DFT results

1. Cr2InSe4 [I4_1/amd]: AM05 average DOS within approximately ±0.4 eV of the Fermi level 0.375 states/eV per atom, near-EF spin polarization 25.91 %, max. atomic spin moment ms 3.164 Bohr magnetons
2. RhCu3Al6 [P3m1]: DFT-HSE06 average DOS within approximately ±0.4 eV of the Fermi level 0.155 states/eV per atom
3. HfNiP [Pnma], Nb-for-Hf substitution, 1 in 8: HSE12 average DOS within approximately ±0.4 eV of the Fermi level 0.288 states/eV per atom
4. Pd3Au3Ga2 [P-62m], Zn substituting for Pd, 1 in 9: DFT-HSE06 average DOS within approximately ±0.4 eV of the Fermi level 0.303 states/eV per atom
5. MnFe2Pd2Ni7 [P-4m2]: DFT-PBEsol average DOS within approximately ±0.4 eV of the Fermi level 0.828 states/eV per atom, near-EF spin polarization -35.99 %, max. atomic spin moment ms 3.455 Bohr magnetons
6. Mg5Pd [P31m], Pt-for-Pd substitution, 1 in 12: DFT-PBEsol average DOS within approximately ±0.4 eV of the Fermi level 0.384 states/eV per atom
7. HfTi2Ga2 [P4/mbm], Hg-for-Ga substitution, 25% Hg: HISS average DOS within approximately ±0.4 eV of the Fermi level 0.648 states/eV per atom
8. ordered Hf0.5Ti0.5Al [P4/mmm], Na-for-Hf substitution, 1 in 8: DFT-PBEsol average DOS within approximately ±0.4 eV of the Fermi level 0.803 states/eV per atom
9. ordered Zr0.5Ti0.5Se1.5Te0.5 [Pm], As-for-Te substitution (next to 2 Ti and 1 Zr), 1 in 4: rVV10 average DOS within approximately ±0.4 eV of the Fermi level 0.371 states/eV per atom
10. molybdenum hemicarbide [P-31m], N-for-C substitution (site 1 of 2), 1 in 9: DFT-PBEsol average DOS within approximately ±0.4 eV of the Fermi level 0.663 states/eV per atom
11. ScAgGa [P-6m2], Pd substituting for Ag, 8.33% Pd: DFT-HSE06 average DOS within approximately ±0.4 eV of the Fermi level 0.429 states/eV per atom
12. Mo4NiCuAl10 [Pmmm], neutral Mo vacancy defect (site 1 of 3), 32-atom cell: DFT-r2SCAN average DOS within approximately ±0.4 eV of the Fermi level 0.354 states/eV per atom
13. Ti4Fe3Pd [P4/mmm], neutral Fe vacancy (site 2 of 3), 32-atom cell: TM average DOS within approximately ±0.4 eV of the Fermi level 0.805 states/eV per atom, near-EF spin polarization 19.88 %, net magnetic moment of the simulation cell (spin only) 3.419 Bohr magnetons, max. atomic spin moment ms 1.157 Bohr magnetons
14. Sc4PdAu2Ga [R-3m], neutral Sc-on-Pd antisite, 32-atom cell: DFT-PBEsol average DOS within approximately ±0.4 eV of the Fermi level 0.926 states/eV per atom
15. ordered NbAs0.25P0.75 [Cm], Te-for-As substitution (site 1 of 2), 1 in 4: r2SCAN+SOC (remark: doubtful: the average over energy may be far from the value at the Fermi level itself, and can even change the other way) average DOS within approximately ±0.4 eV of the Fermi level 0.274 states/eV per atom
16. Ti5InBi2 [C2/c]: rMS-RPBEl average DOS within approximately ±0.4 eV of the Fermi level 0.946 states/eV per atom
17. Ti2CuAlPt [Amm2]: SOGGA11 average DOS within approximately ±0.4 eV of the Fermi level 0.967 states/eV per atom
18. L12 TiPt3 [Pm-3m], Au-for-Pt substitution, 1 in 24: mBEEF average DOS within approximately ±0.4 eV of the Fermi level 0.775 states/eV per atom
19. MgHfZrPd [P4mm], Ta substituting for Hf, 1 in 8: DFT-r2SCAN average DOS within approximately ±0.4 eV of the Fermi level 0.552 states/eV per atom
20. SrPd2In [P6_3/mmc], neutral Ar interstitial, 32-atom cell: DFT-r2SCAN average DOS within approximately ±0.4 eV of the Fermi level 0.426 states/eV per atom
21. L12 TaCo3: HSE12 average DOS within approximately ±0.4 eV of the Fermi level 0.335 states/eV per atom
22. NiAs-type aluminium arsenide [P6_3/mmc], Pb-for-Al substitution, 1 in 18: DFT-HSE06 average DOS within approximately ±0.4 eV of the Fermi level 0.158 states/eV per atom
23. Ti3NbAl8 [Cm]: MS-PBEl average DOS within approximately ±0.4 eV of the Fermi level 0.419 states/eV per atom
24. rock-salt ScN [Fm-3m], Re substituting for Sc, 12.5% Re: DFT-PBEsol average DOS within approximately ±0.4 eV of the Fermi level 0.256 states/eV per atom